Simulation summary

Task: estimate the DFT (r2SCAN) result for HfNiRh2 (P4/mmm).
Answer: net spin moment 0.24 μ_B/atom

Q: What does DFT (r2SCAN) give for W2Fe3P (P63/mmc, No. 194)?
A: The net spin moment is 0.00 μ_B/atom.

Q: What does DFT (r2SCAN) give for Ba3Gd2O7 (I4/mmm, No. 139)?
A: The net spin moment is 1.00 μ_B/atom.

Task: estimate the DFT (r2SCAN) result for CrCo14Ni (P4/mmm, No. 123).
Answer: net spin moment 1.42 μ_B/atom

Q: What does DFT (r2SCAN) give for Na2AuO2 (I4/mmm)?
A: The net spin moment is 0.19 μ_B/atom.

Task: estimate the r2SCAN+rVV10 result for Fr2KGdI6 (Fm-3m, No. 225).
Answer: net spin moment 0.70 μ_B/atom

Task: estimate the DFT (r2SCAN) result for CeCoGa5 (P4/mmm).
Answer: net spin moment 0.00 μ_B/atom

Q: What does DFT (r2SCAN) give for Y2CoIrAl (Imm2, No. 44)?
A: The net spin moment is 0.20 μ_B/atom.